DFT results

| crystal | space group | system | method | result | experimental value |
|---|---|---|---|---|---|
| cubic AlNaK2F6 | No. 225 | +3% biaxial strain in the (110) plane | GGA-PBEsol | density 2.890 g/cm³; mean distance to the nearest neighbour 2.070 Å; shortest distance from K to its first shell of neighbours 2.825 Å; longest distance from K to its first shell of neighbours 2.970 Å; strain normal to the (110) plane -1.922 % | unstrained AlNaK2F6 (elpasolite, Fm-3m): density 2.99 g/cm³ (measured specific gravity) |
| K2CuBiCl6 | Fm-3m | - | GGA-PBE | density 3.267 g/cm³; mean distance to the nearest neighbour 2.765 Å; lattice constant a 10.46 Å; mean distance from the Cl site to its 2 nearest neighbours 2.616 Å | - |
| tetragonal AlLiCl4 | No. 115 | - | PBE+D3(BJ) | density 2.478 g/cm³; mean distance to the nearest neighbour 2.327 Å; lattice constant a 4.078 Å; lattice constant c 7.081 Å; mean distance from the Cl site to its 2 nearest neighbours 2.327 Å | - |
| monoclinic ordered Cd0.5Hg0.5Te | No. 8 | Cm order with 56% unlike pairs | r²SCAN | density 6.669 g/cm³; mean distance to the nearest neighbour 2.840 Å; lattice constant a 15.39 Å; lattice constant b 4.647 Å; lattice constant c 13.12 Å; β of the conventional cell 115.2 ° | - |